With HSE06, we obtain for a Ge dangling bond backed by two Ge atoms and one Si atom near the interface of SiO$_2$ on Si$_{0.25}$Ge$_{0.75}$(001) at its own lattice constant (0.5 Å into the Si0.25Ge0.75 from interface 2, total charge +1, reaction: Ge-H → bare Ge + H in a nearby bond) (remark: one path at one site in one model; this method missed its lab check) a transition-state energy relative to the neutral passivated site and a hole at the Si$_{0.25}$Ge$_{0.75}$ valence-band maximum of 2.64 eV.